Simulation summary

[transition-state theory on optB88-vdW//r2SCAN+rVV10] bare Ru(0001), reaction Ru(acac)2(CO)2 → C12H13O6Ru* + H* (by C-H scission; Ru(acac)2(CO)2 = bis(acetylacetonato)dicarbonylruthenium), 1.57 nm² cell, gas at 10 Pa (remark: r2SCAN+rVV10 missed its lab check on sticking probabilities; the adsorbed molecule has a nearly broken bond; with estimated vibrations): Arrhenius activation energy of the reaction from the adsorbed state (250 °C) = 0.72 eV, log10 of the rate constant of the reaction from the adsorbed state in s⁻¹ (250 °C) = 5.0
[r²SCAN] a-InGaZnO4 (cooling rate 3 K/ps), In atom (bonded to 6 O at 2.07 to 2.38 Å), pristine structure from quench run 3 (remark: such values missed their lab check, which had only other elements; a learned potential made the glass): quadrupole coupling C_Q of ¹¹⁵In = -98 MHz, field-gradient asymmetry η = 0.86
[PBE0-D3(BJ)//ωB97X-D3(BJ)] the gas-phase reaction Hf(CH3O)3Cp + HOSiH2OSiH2OH → Hf(OSiH2OSiH2OH)(CH3O)3 + CpH, second reactant: a molecular model of a pair of neighbouring silanols; surface modeled: silica (remark: not checked against measurements; the new group bends back onto the metal, which a surface may not allow): reaction enthalpy at 298 K = -44.9 kJ/mol
[r2SCAN+rVV10] α-cristobalite SiO2(101) slab bearing 4.9 single silanols (≡Si-OH) per square nanometer of surface, band of the Si-O stretch of O bonded to Hf and Si (mixed with the Hf-O stretch of O bonded to Hf and Si; one mode per cell) at the reacting site after the step Hf-O-H* + ZrCl4 → Hf-O-ZrCl3* + HCl (earlier: HfCl4 binds at O-H and loses Cl as HCl, then H2O replaces the grafted group's Cl with OH, releasing HCl (three times)), supercell cross-section 1.6 nm² (remark: such values missed their lab check in r2SCAN+rVV10; the product may have lower forms): harmonic wavenumber = 1030 cm-1, harmonic wavenumber with D in place of H = 1033 cm-1